crystal & symmetry & theory & result \\
\hline
GaCrO3 & R32 & r2SCAN+U & total magnetic moment per atom 0.00 μB/atom \\
(100) Ga4PtRu2 surface & Amm2, no. 38 & r²SCAN & surface energy per unit area 1.12 J/m² \\